First-principles data

Crystal, Symmetry, Case, Method, Result, measured
Y4SbTe3, Pm-3m, -, r2SCAN+rVV10, ΔH_f -1.53 eV/atom, -
RuP4, P41212, "start: r²SCAN, carriers: holes", G0W0@r2SCAN, single-shot GW effective mass of holes in the lightest direction 0.56 m₀; G0W0 hole effective mass along the heaviest direction 1.38 m₀; assured G0W0 hole DOS effective mass 1.19 m₀; G0W0 Fermi surface complexity factor for holes 3.4; assured N_v*K* for holes from single-shot GW 1.2, -
FeMoO3, P-1, -, r2SCAN+U with independent particles and r2SCAN+U's gap, spread of the absorption onset energy E_onset between polarisations 0.36 eV; IPA optical dielectric constant 6.28; α(589 nm) 6.99 per μm; theoretical maximum solar cell efficiency for a film 30 nm thick 7.0 %, -
α-GeTe, R3m, temperature: 300, r2SCAN+rVV10, "largest principal value of the r2SCAN BTE lattice thermal conductivity tensor at 300 K 4.45 W/(m·K); κ_L (avg., isotopically pure, 300 K, r2SCAN-BTE) 3.98 W/(m·K); relative weight of four-phonon processes in the scattering of heat-conducting phonons at 300 K (r2SCAN Boltzmann transport) 14.0 %; phonon mean-free-path at a normalised accumulated thermal conductivity of 0.5 at 300 K (Peierls–Boltzmann equation, r²SCAN) 13.4 nm; lattice thermal conductivity along the a axis at 300 K from the Boltzmann transport equation with r2SCAN 4.45 W/(m·K); κ_L along b at 300 K (r2SCAN, phonon BTE) 4.45 W/(m·K)", thermal conductivity 7 W/(m K) (300 K)
Cs4BeBiSb, R3m, -, HSE06, calculated smallest direct gap 1.65 eV; calculated E_g (with SOC) 1.29 eV, -
CsTaI6, C2/c, -, r2SCAN+rVV10, volume per atom 40.5 A^3/atom, -
Sr2AgCu2V3O12, I41/a, temperature: 400, Boltzmann equation in r2SCAN+U, "mean phonon Γ/ω at 400 K (r2SCAN+U BTE) 6.68 %; relative contribution of phonon coherences to the lattice thermal conductivity at 400 K (BTE, r2SCAN+U) 73.91 %", -
ordered Sc0.5Al0.5N, Pna21, -, r2SCAN, K_0 167 GPa, -